crystal, space group, system, method, formation energy [eV]
Ga₆Te₃Se₂S, "Cm, No. 8", "neutral selenium vacancy (site 2 of 2), 36-atom supercell, referenced to the pure elements", r2SCAN+D3(BJ), 3.41